Calculated properties

Q: What does SevenNet-0 (machine-learned potential) give for Co6GaAl5 in Cmmm (under biaxial strain of +0.5% in the (001) plane)?
A: The energy relative to the unstrained cell is 0.342 meV/atom and the mean in-plane stress, positive in tension is 0.949 GPa.

Task: estimate the SevenNet-0 (machine-learned potential) result for CsHI2 in I4/mcm (-1% uniaxial strain along [100]).
Answer: energy relative to the unstrained cell 0.261 meV/atom and uniaxial stress, positive in tension -0.177 GPa

Task: estimate the MACE-MPA-0 (machine-learned potential) result for Ti2Cr in I4/mmm (+3% biaxial strain in the (001) plane).
Answer: energy relative to the unstrained cell 14.99 meV/atom and mean in-plane stress, positive in tension 5.093 GPa

Task: estimate the r²SCAN result for Sr4Zr3O10 in I4/mmm (+1% uniaxial strain along [110]).
Answer: energy relative to the unstrained cell 0.843 meV/atom and uniaxial stress, positive in tension 1.959 GPa

Q: What does PBEsol give for Ga3AlN3P in R3m (-0.5% biaxial strain in the (0001) plane)?
A: The energy relative to the unstrained cell is 0.743 meV/atom and the mean in-plane stress, positive in tension is -1.729 GPa.

Task: estimate the PET-OMat-S (machine-learned potential) result for L12 FePd3 (-0.8% uniaxial deformation along [110]).
Answer: energy relative to the unstrained cell 0.539 meV/atom and uniaxial stress, positive in tension -1.499 GPa

Q: What does PET-OMAD-S (machine-learned potential) give for Nb3HfO8 in Pmmm (+1% uniaxial deformation along [100])?
A: The energy relative to the unstrained cell is 0.795 meV/atom and the uniaxial stress, positive in tension is 2.127 GPa.

Q: What does PET-OMat-S (machine-learned potential) give for TiIr in P4/mmm (-2.4% strain along the [001] axis, no transverse cell relaxation)?
A: The energy relative to the unstrained cell is 9.083 meV/atom and the uniaxial stress, positive in tension is -8.101 GPa.

Q: What does HSE06 give for Ti2Sn in P6_3/mmc (under biaxial strain of +2.4% in the (10-10) plane)?
A: The energy relative to the unstrained cell is 15.58 meV/atom and the mean in-plane stress, positive in tension is 5.434 GPa.

Task: estimate the MACE-MPA-0 (machine-learned potential) result for RhSn2 in I4/mcm (under biaxial strain of -1% in the (110) plane).
Answer: energy relative to the unstrained cell 2.729 meV/atom and mean in-plane stress, positive in tension -2.224 GPa

Task: estimate the PBEsol result for scheelite calcium tungstate (+3% strain along the [001] axis, no transverse cell relaxation).
Answer: energy relative to the unstrained cell 3.435 meV/atom and uniaxial stress, positive in tension 3.492 GPa

Q: What does PET-OMAD-S+D3(BJ) (machine-learned potential) give for WMo2Se6 in P-6m2 (under biaxial strain of +1.5% in the (0001) plane)?
A: The energy relative to the unstrained cell is 6.206 meV/atom and the mean in-plane stress, positive in tension is 3.345 GPa.

Q: What does r²SCAN give for ordered K0.5Na0.5SrCl3 in R3 (under biaxial strain of -2.4% in the (10-10) plane)?
A: The energy relative to the unstrained cell is 3.498 meV/atom and the mean in-plane stress, positive in tension is -0.656 GPa.

Q: What does r²SCAN give for SrNiO3 in P63mc (-1.5% biaxial strain in the (11-20) plane)?
A: The energy relative to the unstrained cell is 3.846 meV/atom and the mean in-plane stress, positive in tension is -3.188 GPa.

Q: What does PBEsol give for HfRh4In2Si in P4/mmm (under biaxial strain of +2% in the (001) plane) (remark: doubtful)?
A: The energy relative to the unstrained cell is 6.777 meV/atom.

Task: estimate the BLYP+D3(BJ) result for cubic perovskite strontium stannate (under biaxial strain of -1.5% in the (111) plane).
Answer: energy relative to the unstrained cell 5.483 meV/atom and mean in-plane stress, positive in tension -4.220 GPa

Task: estimate the r²SCAN result for tantalum diarsenide (TaAs2) in C2/m (-1.5% uniaxial deformation along [010]).
Answer: energy relative to the unstrained cell 2.756 meV/atom and uniaxial stress, positive in tension -3.171 GPa

Task: estimate the BEEF-vdW result for NbCoCu4 in F-43m (under biaxial strain of -3% in the (001) plane).
Answer: energy relative to the unstrained cell 22.98 meV/atom and mean in-plane stress, positive in tension -9.861 GPa

Task: estimate the r2SCAN-L result for Pb3CdSe4 in P4/mmm (under biaxial strain of -2% in the (100) plane).
Answer: energy relative to the unstrained cell 6.737 meV/atom and mean in-plane stress, positive in tension -2.037 GPa

Q: What does PBEsol give for KNa2YCl6 in R3 (under biaxial strain of +3% in the (0001) plane)?
A: The energy relative to the unstrained cell is 3.665 meV/atom and the mean in-plane stress, positive in tension is 0.901 GPa.

Task: estimate the PBEsol result for silver arsenate (Ag3AsO4) in R3c (+1% strain along the [11-20] axis, no transverse cell relaxation).
Answer: energy relative to the unstrained cell 0.183 meV/atom and uniaxial stress, positive in tension 0.768 GPa

Task: estimate the MACE-MPA-0 (machine-learned potential) result for Ni7AlGe2 in I4/mmm (under biaxial strain of -0.75% in the (001) plane).
Answer: energy relative to the unstrained cell 0.449 meV/atom and mean in-plane stress, positive in tension -0.763 GPa

Q: What does Vashishta (force field) give for silica (SiO2) in P6_322 (-1% uniaxial deformation along [1-100])?
A: The energy relative to the unstrained cell is 0.257 meV/atom and the uniaxial stress, positive in tension is -0.524 GPa.

Task: estimate the r²SCAN result for TaP in I41md (-3% biaxial strain in the (100) plane).
Answer: energy relative to the unstrained cell 32.17 meV/atom and mean in-plane stress, positive in tension -10.99 GPa